Calculated properties

HSE06 gives the (11-20) surface of Sb4Te3 (R-3m) (8.6 Å film) (remark: doubtful: it includes the strain energy of another functional's geometry) a γ_surf of 0.34 J/m2.